{"compound": "V₃Ag", "space_group": "#65", "method": "DFT-LDA", "electronic density of states near the Fermi level (within about 0.2 eV) [states/eV per atom]": 1.064, "⟨v_F⟩ [10⁵ m/s]": 2.894}
{"compound": "YAg₂Zn₂", "space_group": "#139", "system": "+1.2% biaxial strain in the (110) plane", "method": "r2SCAN meta-GGA", "mean atomic volume [Å^3/atom]": 19.5}